* Ag2Cd7S8 (space group I-4m2): r2SCAN+rVV10 bulk elastic modulus 53 GPa
* scheelite-type barium molybdate(VI): an optimally tuned hybrid (PBE-based, with a spin-orbit correction) calculated E_g,dir − E_g,fund (OT hybrid functional) 0.00 eV
* copper monoxide (space group P42/mmc): r2SCAN+U+rVV10 net magnetic moment μ 0.0 μB per atom
* Ca5La2O8 (space group Immm): HSE06 calculated E_g^dir 4.23 eV
* Ca3Lu2Ge5 (space group Cmcm): r²SCAN E_f -0.8 eV per atom
* Li4FeCoN2 (space group P-3m1): r²SCAN net magnetic moment μ 0.0 μB per atom
* Ag8As (space group I4/mmm), (301) face, slab: large: RPBE RPBE-calculated adsorption energy E_ads for COOH 0.17 eV, RPBE-calculated adsorption energy E_ads for HCOO -0.40 eV, difference in adsorption energies ΔΔE_ads(COOH − HCOO) at the RPBE level 0.57 eV
* LuYO3 (space group P63/mmc): r2SCAN+rVV10 V/N 15 Å3/atom